* B2 PdIn: DFT-r2SCAN density 10.52 g cm⁻³, energy above the lowest-energy combination of other phases 10 meV/atom, cohesive energy 3.81 eV per atom, Fermi-level density of states 0.31 per eV per atom
* calcium nickel boride Ca3Ni7B2 (R-3m, No. 166): DFT-r2SCAN net magnetization 0.0 μB/atom